Calculated properties

According to DFT (LDA), monoclinic LiBi₄Nb₃O₁₄ (C2/c) (strained +3% in shear between [001] and [010]) has a directionally averaged hole effective mass (harmonic mean) of 1.274 m_e.
According to HSE06+D3, monoclinic HSbTe₂ (C2/m) has a theoretical smallest direct gap of 1.092 eV.
According to r²SCAN+rVV10, monoclinic ordered SnSe₀.₅Te₀.₅ (Cm) (+1% axial strain in the [100] direction) has a volume of 30.2 Å³ per atom.
According to DFT-PBEsol, tetragonal NbCu (P4/nmm) has a ΔEf of 0.16 eV/atom.
According to r²SCAN0, orthorhombic SeO₂ (P2₁2₁2₁) has a theoretical smallest direct gap of 5.863 eV.
At the DFT-HSE06 level, orthorhombic ordered HgSi₀.₂₅Ge₀.₇₅ (Pmm2) shows a theoretical bandgap energy of 0.00 eV.
According to PET-MAD-S 1.6 (machine-learned potential), monoclinic Cs₂SrZn₂S₄ (C2/m) has a K0 of 27 GPa.
According to DFT-r2SCAN, cubic NbVBr₆ (Fm3̄m) has a ΔEf of -1.04 eV/atom.
At the WC level, tetragonal BaCrS₂ (P4/nmm) (biaxial ε∥ = -3%, (001) plane) shows a magnetization M of 0.97 Bohr magnetons per atom.
At the PET-OMat-S (machine-learned potential) level, tetragonal HfWO₄ (P4/nmm) (biaxial ε∥ = +1%, (001) plane) shows a total energy per atom referenced to zero strain of 3.844 meV/atom and a mean biaxial stress (tension positive) of 5.571 GPa.
At the SCAN+rVV10 level, tetragonal TaPd₂Au (I4/mmm) shows a volume of 15.4 Å³ per atom.
At the DFT-HSE06 level, tetragonal Hf₃Ta₃In₂ (I4mm) shows a theoretical bandgap energy of 0.00 eV.